First-principles data

According to DD-RSH-CAM, the point defect Ru(Y) in rhombohedral YOF (R-3m, No. 166) has a nearest-neighbour Ru–O distance, charge state 0 of 1.88 Å, an off-center distance of the Ru dopant, charge state 0 of 0.85 Å, a nearest-neighbour Ru–O distance, charge state -1 of 1.97 Å, an off-center distance of the Ru dopant, charge state -1 of 1.00 Å, a nearest-neighbour Ru–O distance, charge state -2 of 2.04 Å and an off-center distance of the Ru dopant, charge state -2 of 1.10 Å.

According to rev-vdW-DF2//r²SCAN+rVV10, H2O adsorbed on a full inhibitor layer of (dimethylamino)trimethylsilane (bound by SiMe3(NMe2) + H* → SiC3H9* + C2H7N; 3.4 per nm²) on amorphous TiO2 with 4.1 OH per nm² (1.46 nm² cell) (remark: r2SCAN+rVV10 missed its lab check on layers' densities and losses; one patch of a glass that a learned potential made) has a molecular adsorption energy (negative if bound) of -0.39 eV.

According to r²SCAN, a Cl(O)-Vac(Al) pair in alpha-Al2O3 (charge -2, atom: Cl with 3 Al at 2.17 to 2.31 Å and 7 O at 2.69 to 2.78 Å, part of the defect) has a ground-state q_Bader(Cl) of -0.84 e.

According to RPBE//r²SCAN+rVV10, the ligand transfer O* + NbCl5 → O-NbCl4* + Cl*, which hands Cl to a top Si atom (originally bonded to 4 O) on amorphous SiO2 with 1.4 free OH per nm² (1.45 nm² cell) (remark: not checked against measurements; a higher saddle may lie on the way; a lower path may exist; one patch of a glass that a learned potential made; the site is in a strained three-membered ring; the surface is metastable, as it has a lower form) has an activation barrier relative to the adsorbed state of 1.36 eV, an ETS relative to the separated reactants of 1.51 eV, a reverse barrier of 1.75 eV and an Ea,overall (largest rise from any state to a later one) of 1.51 eV.

According to rev-vdW-DF2, a pseudomorphic Co overlayer on V(100) (remark: the same calculation in r2SCAN+rVV10 missed its lab check on wetting) has a wetting energy per atom for monolayer 1 (relative to unstrained bulk metal, negative if wetting is favorable) of -0.35 eV, an energy per atom to add ML 2, referenced to strain-free bulk metal of 0.30 eV, an energy per atom to add ML 3, referenced to strain-free bulk metal of 0.05 eV, a surface energy change Δγ at 1 ML, with the film metal referenced to its bulk of -0.64 J/m^2, a binding energy per atom of the first monolayer relative to free atoms (positive = bound) of 5.52 eV and an energy change per atom on swapping the first monolayer with the substrate's outermost layer of 0.34 eV.

At the RPBE-D3//r²SCAN+rVV10 level, tBuNH2 adsorbed on fluorinated monoclinic HfO2(-111), with 18.3 F per nm² (molecular adsorption, coverage 0.76 nm⁻²) (remark: not checked against measurements; the surface is metastable, as it has a lower form; a bond of the surface opens) shows an adsorption energy E_ads (negative = exothermic) of -1.01 eV.

According to ωB97M-V/C-PCM//B3LYP-D4, the aqueous cleavage of the Si-N bond of Si(NH2)-NH at a corner of the cage Si4(NH)6, whose other corners bear H (a cluster model of silicon nitride) by HF (3 further explicit waters, etchant at 1 mol/L, an alternative to the lowest path found, associative path) (remark: this method missed its lab check; ωB97M-V's Si-N barriers are far below those from measured etch rates) has a largest free energy barrier at 25 °C measured from the reactants or any preceding minimum of 30.5 kJ/mol.

According to a collision-limit estimate on CCSD(T)//PBE0-D3(BJ) with Lindemann falloff, the gas-phase reaction NiI2 → NiI + I (remark: not checked against measurements; the program warned about an electronic state; spin-orbit coupling is treated only roughly) has a log10 of the upper-bound first-order rate constant (s⁻¹) at 300 °C under 100 Pa of N2 of -9.5.

According to rev-vdW-DF2//r²SCAN+rVV10, the removal of one surface atom as GeCl(g) on Cl/Ge(100), coverage 1.6 Cl nm⁻², adsorbed on the clean p(2×2) buckled-dimer reconstruction (surface unit cell of 1.28 nm²) (remark: not checked against measurements; an upper bound) has a ΔE_removal at the most favorable site found, with any ligands drawn from the surface of 3.72 eV.

According to PBEsol ΔSCF on r²SCAN+rVV10 geometries, a C atom (in C7H20NSi, which has no bond to the surface; bonded to 3 H and C; one of 2 alike) of reacted SiMe3(NEt2) (turned into C7H20NSi (with H from the slab, with no bond to the surface)) on H-covered Ru(0001) (θ = 1 ML, fcc sites) (areal coverage of 0.99 per square nanometer) (remark: not checked against measurements; other products may be lower; the hole is probably overscreened in this small cell; a charge-transfer final state, so the main line may lie higher) has a core-level C 1s binding-energy shift (relative to C bonded to 3 H and C in gaseous SiMe3(NEt2), after adding the adsorbate-free surface's work function) of 0.92 eV.

At the optB88-vdW on rev-vdW-DF2 geometries level, an ordered monolayer of the phosphonic acid C4H11O3P (R-PO(OH)2 → RPO3* + H2, R = butyl) on pristine Co(0001) (remark: not checked against measurements; a small difference, which magnifies errors) shows a differential reaction energy per molecule from 3.17 to 3.81 molecules/nm² (negative = favorable) of 0.6 eV and a differential reaction energy per molecule from 3.81 to 4.76 molecules/nm² (negative = favorable) of -4.2 eV.

According to LC-ωPBE-D3(BJ)/SMD//B3LYP-D4, the aqueous cleavage of the Si-N bond of Si(NH2)3-NHSiH3 (a cluster model of silicon nitride) by H2O2 (keeping its O-O bond) (1 M etchant, 3 more waters treated explicitly, associative channel) (remark: this method missed its lab check) has a reactant-complex free energy at 25 °C, referenced to the free reactants of 15.3 kJ/mol, a ΔG‡(TS1) vs. separated reactants (Si–O formation, 25 °C) of 53.6 kJ/mol, a Gibbs energy change from the separated reactants to the first intermediate (adduct) at 25 °C of -9.2 kJ/mol, a ΔG‡(TS2, H transfer) measured from the separated reactants at 25 °C of 37.9 kJ/mol, a G(INT2, adduct) − G(separated reactants) at 25 °C of 28.0 kJ/mol and a Gibbs free energy of TS3 (Si-N bond cleavage) relative to the separated reactants at 25 °C of 41.2 kJ/mol.

According to B2GP-PLYP-D3(BJ)//ωB97X-D3(BJ), gaseous MoCpCl2⁻ (triplet, anion of: dichloro(cyclopentadienyl)molybdenum) has an electronic energy of the quintet relative to the triplet of 0.36 eV.

According to optB88-vdW//r²SCAN+rVV10, the reaction [C5H7O2]* + Hf(MeCp)2Me(OMe) → Me* + [C5H7O2]Hf(MeCp)2(OMe)* (Hf(MeCp)2Me(OMe) = methoxo(methyl)bis(methylcyclopentadienyl)hafnium) at a full inhibitor layer of acetylacetone (enol) (bound by Hacac → C5H7O2* + ½ H2; 2.7 per nm²) on bare Cu(111) surface (1.48 nm² surface unit cell) (remark: not checked against measurements; a product has no bond to the surface, and might desorb) has a reaction energy from the separated reactants to the adsorbed products of -1.68 eV.

According to r²SCAN on r²SCAN+rVV10 geometries, a free-standing Hf0.5Zr0.5O2 slab (parent phase: monoclinic P21/c, orientation: (-111), cation layers: 5) (alternating planes of hafnium and zirconium, oxygen atoms added as peroxide, 4 on each face per 44 Å² cell) (remark: not checked against measurements) has an E_surf (mean of both faces, relative to the crystal and free O2 at 0 K) of 2.19 J/m^2, an energy with respect to the bulk monoclinic (P21/c) phase and isolated O2 at 0 K of 600.2 meV per cation, a chemisorption energy per O from O2 as a peroxo species on the bare film (negative when favoured) of 0.680 eV and a size of the vacuum-level shift from one face to the other of 0.05 eV.

At the HSE06 level, a Si dangling bond (backed by three O) with B in place of the Si near the interface of SiO2 on Si(110) (4.3 Å into the amorphous SiO2 from interface 2) (remark: one site in one model; shallow levels aren't counted) shows a thermodynamically stable charge state across the entire band gap of Si of 0.00 e.

According to r²SCAN+rVV10, a freestanding (111)-oriented ZrO2 thin film 5 cation layers thick, cut from the ferroelectric orthorhombic Pca2_1 phase (polar axis [001], adsorbed species: OH⁻ (positive face) and H⁺ (negative face), 1 each per 46 Å²) (remark: not checked against measurements) has a mean bond length in cation plane 1 from the P+ surface of 2.149 Å, a mean bond length in cation plane 2 from the P+ surface of 2.148 Å, a mean bond length in cation plane 3 from the P+ surface of 2.149 Å, a mean bond length in cation plane 4 from the P+ surface of 2.147 Å and a mean bond length in cation plane 5 from the P+ surface of 2.125 Å.

According to r²SCAN+rVV10, lone Cu atom on a substrate-free pristine 1T-PtSe2 single layer (at the saddle point for penetration through the sheet) has an atom–sheet distance, measured from the sheet's mid-plane of 0.00 Å, an atoms-in-molecules (AIM) charge on Cu of 0.47 e, a m_Hirshfeld(Cu) of 0.01 μB, a spin moment of the whole cell (N↑ − N↓) of 1 μB, a shortest Cu-Se distance of 2.25 Å and a shortest Cu-Pt distance of 2.32 Å.

According to r²SCAN with HSE06 band edges + a polaron self-interaction correction, the point defect Ba(Si) in beta-Si3N4 (remark: such peaks were too low in GaN) has a luminescence band maximum for radiative capture of an electron by the defect with charge -1 of 2.31 eV.

At the transition-state theory on rev-vdW-DF2//r²SCAN+rVV10 level, tricarbonyl(1,3-cyclohexadiene)ruthenium adsorbed on a full inhibitor layer of butanal (bound by butanal → C4H7O* + ½ H2; 5.6 per nm²), less one molecule per cell, on bare TiN(100) slab (cell footprint 1.78 nm², gas pressure set to 10 Pa) (remark: not checked against measurements; its electronic state is in doubt; with estimated vibrations) shows a log10 of the equilibrium fractional coverage of the molecular (non-dissociated) precursor state at 250 °C, ignoring its reactions of -10.6.

According to PBEsol, Cl at the Σ75 (3 -4 0)/(2 -11 10) 52.2° asymmetric GB in CsCl-type RuAl (most stable arrangement found, 3.0 solute atoms per nm²) (remark: not checked against measurements; the solute changed the boundary's structure; a lower structure may exist) has an average segregation energy per solute atom relative to the most stable site in bulk RuAl (negative if bound) of -4.34 eV.

According to HSE06 on r²SCAN geometries, a Ga atom (neighbours O at 1.82, 1.84, 1.84 and 1.86 Å; nearest metal Zn at 2.99 Å; 4.49 Å from the defect) at an O vacancy (charge +1; the missing O was bonded to 2 Ga and 2 Zn; nearest metals Zn at 1.6 Å, Ga at 1.8 Å, Ga at 2.3 Å, Zn at 2.4 Å and Ga at 3.4 Å) in amorphous indium gallium zinc oxide with an atomic ratio of In:Ga:Zn = 1:3:2 (remark: not checked against measurements; a learned potential made the glass; this method's Ga and In couplings were 30 to 70% too small in two measured radicals; the isotropic part lacks core polarization; this form is never the stable one in HSE06) has an isotropic hyperfine coupling a_iso of gallium-69 of 42.6 MHz, a smallest-magnitude principal component of the ⁶⁹Ga HFC tensor of 40.4 MHz, a ⁶⁹Ga HFC tensor principal value of intermediate magnitude of 40.7 MHz and a ⁶⁹Ga hyperfine principal value (largest in magnitude) of 46.7 MHz.

At the RPBE//rev-vdW-DF2 level, AlBrCl* → AlCl* + Br* on Al/Sc-terminated Al3Sc(111) shows a barrier height from the adsorbed reactant to the transition state of 0.11 eV.

At the DLPNO-CCSD(T)/CBS//B3LYP-D4 plus ωB97M-V/SMD solvation level, the process H2O + GaCl2(PH2)(H2O) → PH3 + GaCl2(OH)(H2O) in the aqueous phase (undissociated species, c = 1 mol/L, pure H2O as implicit solvent only) (remark: checked against only a few measurements) shows a reaction Gibbs energy ΔrG at 25 °C of -10.5 kJ/mol.

According to r²SCAN+rVV10, the reaction SiHCl(g) + H* → SiH2Cl* (insertion in a surface bond) at a surface C atom on hydrogen-covered 4H-SiC(000-1) (surface cell area 0.98 nm²) has a zero-point correction to Ea from the adsorbed state of -0.04 eV, a zero-point vibrational contribution to the energy of the activated complex, relative to the separated reactants of -0.05 eV, a ΔZPE_ads before reaction of 0.00 eV and a ZPE correction to the reaction energy, separated reactants → product of 0.06 eV.

At the r²SCAN level, an In atom (neighbours O at 2.07, 2.07, 2.11, 2.12 and 2.32 Å; nearest metal Zn at 2.96 Å; 5.73 Å from the defect) at an O vacancy holding one H (charge 0; as H on metal; the missing O was bonded to 2 In and 2 Zn; nearest metals In at 2.1 Å, Zn at 2.4 Å, In at 2.4 Å, Zn at 2.6 Å and Ga at 4.1 Å) in low-density a-InGaZnO4 model with ρ = 5.24 g·cm⁻³ (remark: not checked against measurements; a learned potential made the glass; this method's Ga and In couplings were 30 to 70% too small in two measured radicals; the isotropic part lacks core polarization; this form is never the stable one in HSE06) shows an isotropic part of the ¹¹⁵In hyperfine tensor of 90.8 MHz, a principal ¹¹⁵In hyperfine coupling constant of least magnitude of 88.2 MHz, a principal value of A(¹¹⁵In) with the second-largest magnitude of 88.7 MHz and a ¹¹⁵In hyperfine interaction along the principal axis of strongest coupling of 95.6 MHz.

According to optB86b-vdW, AbbA-BccB-CaaC-stacked 3-layer InSe (stacking listed bottom to top, anions in uppercase) (remark: not checked against measurements) has a lattice constant set equal to that of the freestanding monolayer of 4.022 Å, an interlayer adhesion energy per interface of 18.84 meV Å⁻², a potential step (top vacuum minus bottom vacuum) of -16.7 mV and an out-of-plane polarization P_2D (positive upward) of -0.148 pC/m.

According to ωB97M-V//ωB97X-D3(BJ), the gas-phase dissociative electron attachment e⁻ + TiCl3(OtBu) → TiCl2(OtBu)⁻ + Cl (remark: not checked against measurements) has a 0 K thermochemical limit for the reaction of 2.46 eV.

At the r²SCAN level, wurtzite GaN with Be on 8.33% of the cation sites and Ti on 8.33% of the cation sites (stress-free, one quasi-random Ga40Be4Ti4N48 cell) (remark: not checked against measurements) shows a static k value perpendicular to the c-axis at fixed strain of 10.50 and a κ33 (static, fixed strain) of 12.33.

At the r²SCAN level, an O atom (bonded to 1 In, 1 Ga and 1 Zn; 2.25 Å from the defect) at an O vacancy holding two H (charge +2; as one H on metal and a hydroxyl; the missing O was bonded to 1 Ga and 3 Zn; nearest metals Ga at 1.8 Å, Zn at 2.1 Å, Zn at 2.3 Å, Zn at 2.8 Å and Zn at 3.3 Å) in amorphous indium gallium zinc oxide with an atomic ratio of In:Ga:Zn = 1:3:6 (remark: such values missed their lab check; a learned potential made the glass; the structure isn't a minimum in HSE06) shows a ¹⁷O quadrupolar coupling constant C_Q of 3.94 MHz and an asymmetry ηQ of the quadrupole coupling tensor of 0.24.

At the r²SCAN ΔSCF on HSE06 geometries level, an O atom (bonded to 2 Si at 1.61 to 1.62 Å with an angle of 125°; 2.3 Å into the amorphous SiO2 from the SiO2/HfO2 interface nearest the channel's upper face) in a stack of La-doped HfO2/SiO2 dielectric stack on the (001) surface of silicon (remark: atoms' shifts narrowly missed their lab check; one small model of the interface) shows an O 1s XPS chemical shift referenced to the mean line in the interior of the amorphous SiO2 above the channel of -0.12 eV.

According to transition-state theory on r²SCAN+rVV10, MoO2Cl2 adsorbed on a full inhibitor layer of C6H6 (bound by C6H6 → C6H5* + ½ H2; 2.6 per nm²) on bare Mo(110) surface (1.54 nm² surface unit cell) (remark: not checked against measurements; it binds more strongly between the inhibitors; with estimated vibrations) has an activation energy of non-dissociative desorption at 400 °C (Arrhenius) of 1.52 eV, a log10 of the frequency factor for molecular desorption in s⁻¹ at 400 °C of 18.2, a log10 of the first-order rate constant for molecular desorption in s⁻¹ at 250 °C of 3.5, a log10 of the first-order rate constant for molecular desorption in s⁻¹ at 400 °C of 6.8 and a log10 of the first-order rate constant for molecular desorption in s⁻¹ at 550 °C of 8.9.